Task: estimate the r2SCAN result for Cu1 Pt2 [#141] (remark: doubtful).
Answer: density of states within about 0.4 eV of the Fermi level 0.368 states/eV per atom

Q: What does HLE17 give for Br2 F3 Tl5 [#12]?
A: The theoretical widest gap near the Fermi level is 3.389 eV and the theoretical gap between filled and empty levels is 3.389 eV.

Task: estimate the PBEsol result for a neutral tellurium vacancy (V_Te) in platinum ditelluride [#205] (supercell of 24 atoms, under platinum-rich conditions) (remark: doubtful).
Answer: formation energy 1.29 eV

Q: What does HSE06 give for the Al1 As2 In2 Sb1(010) surface [#8] (film thickness 6.5 Å)?
A: The ionization energy is 5.28 eV.

Q: What does r2SCAN give for Au1 Pd2 Sr4 [#166]?
A: The formation energy is -0.56 eV/atom.

Task: estimate the HSE06 result for a (100) film of MoIr8 (about 8 Å thick ({110} on the underlying cubic axes), with Pd for the outermost Ir).
Answer: work function 4.44 eV

Q: What does LDA give for an iron atom occupying a manganese lattice site (Fe_Mn) (site 1 of 2) in Mg1 Mn5 O8 [#119] (site fraction 1/10) (remark: not the ground state; doubtful: the moment doesn't fit the electron count, so bands are partly filled on this k-mesh)?
A: The net spin moment of the cell is 40.67 μB and the largest spin moment on one atom is 4.405 μB.

Task: estimate the r2SCAN result for the Al1 Au1(110) surface [#129] (film thickness 10.0 Å).
Answer: density of states within about 0.2 eV of the Fermi level 0.221 states/eV per atom

Task: estimate the TPSSh result for Ge2 In1 N8 Y3 Zn2 [#5].
Answer: onset of strong absorption (10 per μm) 3.343 eV, reflectance at 589 nm 20.66 %, refractive index at 589 nm 2.667, extinction coefficient at 589 nm 0.003, refractive index at 193 nm 2.175 and extinction coefficient at 193 nm 1.612

Task: estimate the PBEsol result for Fe1 Ir2 Ni8 [#12].
Answer: shortest distance between two atoms 2.452 Å

Q: What does HSE06 give for a neutral O interstitial in Hf5Ti5Ge6 [Amm2] (32-atom cell, from the pure elements) (remark: doubtful: it includes the strain energy of another functional's geometry)?
A: The formation energy is -5.26 eV.

Task: estimate the r2SCAN result for Al1 Ge1 O3 [#162].
Answer: mean electron effective mass 0.43 m_e

Task: estimate the r²SCAN+rVV10 result for a neutral native selenium interstitial (Se_i) in Mo3 S1 Se7 W1 [#156] (36-atom supercell, referenced to the pure elements).
Answer: formation energy 2.08 eV

Task: estimate the sX-LDA result for a neutral phosphorus vacancy (V_P) (3-fold site) in Ca1 P4 [#14] (supercell of 30 atoms).
Answer: theoretical widest gap near the Fermi level 0.694 eV, theoretical gap between filled and empty levels 0.694 eV, net spin moment of the cell 1 μB and largest spin moment on one atom 0.269 μB

Task: estimate the PBEsol result for a sodium atom occupying an aluminum lattice site (Na_Al) in copper aluminate [#141] (site fraction 1/8).
Answer: lattice constant a 5.745 Å, lattice constant c 8.155 Å, mean distance from the doped site to its 6 nearest neighbours 2.174 Å and change in volume per atom 2.016 %

Q: What does WC give for the (10-10) surface of Zr3PtPd2Al3 [P-62m] (17.9 Å film)?
A: The theoretical band gap is 0.00 eV.

Q: What does r²SCAN+D4 give for the Cd2 S1 Se4 Zn3(100) surface [#5] (film thickness 9.1 Å) (remark: doubtful: it includes the strain energy of another functional's geometry)?
A: The surface energy is 0.84 J/m2.

Task: estimate the mBEEF result for neutral interstitial hydrogen (H_i) in Bi1 Ca2 O6 Sn1 [#146] (supercell of 30 atoms).
Answer: density of states within about 0.4 eV of the Fermi level 0.073 states/eV per atom

Q: What does r2SCAN give for the Al2 Hf1 Ir1(010) surface [#63] (film thickness 19.1 Å)?
A: The density of states within about 0.2 eV of the Fermi level is 0.314 states/eV per atom.

Task: estimate the HSEsol result for the Be2 Mg1 Se3(010) surface [#9] (film thickness 11.5 Å).
Answer: theoretical band gap 3.63 eV

Q: What does HISS+SOC give for the Ba2 Nb2 O7(110) surface [#12] (film thickness 18.6 Å)?
A: The electron affinity is 1.49 eV.

Task: estimate the r²SCAN+SOC result for the Sr1 Tl3(111) surface [#221] (film thickness 8.4 Å).
Answer: density of states within about 0.2 eV of the Fermi level 0.585 states/eV per atom

Task: estimate the r2SCAN result for a neutral Sr vacancy in SrCa2Au [P4/mmm] (32-atom cell).
Answer: density of states within about 0.4 eV of the Fermi level 0.878 states/eV per atom

Task: estimate the r²SCAN+rVV10 result for Fe substituting for Rh in Zr5Rh2Pt [Fmmm] (1 in 8) (remark: doubtful: it includes the strain energy of another functional's geometry).
Answer: substitution energy 1.70 eV

Task: estimate the LMBJ result for Al3Ga5N4P4 [P1] (remark: doubtful).
Answer: mean electron effective mass 0.27 m_e

Task: estimate the r²SCAN+SOC result for the (10-10) surface of Sc6RuGa2 [P-62m] (6.6 Å film).
Answer: work function 3.42 eV

Task: estimate the LDA result for a neutral molybdenum vacancy (Vac_Mo) (site 2 of 3) in Mo3 S6 Se2 V1 [#156] (supercell of 36 atoms).
Answer: density of states within about 0.4 eV of the Fermi level 0.424 states/eV per atom, spin polarisation near the Fermi level -5.84 %, net spin moment of the cell 1.823 μB and largest spin moment on one atom 0.558 μB

Task: estimate the HISS result for Al8 Rh1 Y2 [#123].
Answer: density of states within about 0.4 eV of the Fermi level 0.236 states/eV per atom

Q: What does HSE06+D3(BJ) give for HfSnSSe3 [P3m1]?
A: The theoretical widest gap near the Fermi level is 0.851 eV and the theoretical gap between filled and empty levels is 0.851 eV.

Task: estimate the HISS result for Ga3 Sb3 Zr10 [#189].
Answer: density of states within about 0.4 eV of the Fermi level 0.412 states/eV per atom

Q: What does revPBE0 give for Ag2CdGeTeS3 [P1] (remark: doubtful: it includes the strain energy of another functional's geometry)?
A: The energy of mixing from Ag2CdGeTe4 and Ag2CdGeS4 in the I-4 structure is 20.52 meV/atom.

Q: What does optB88-vdW give for In3Bi3Te2Se4 [P1]?
A: The theoretical band gap is 0.29 eV.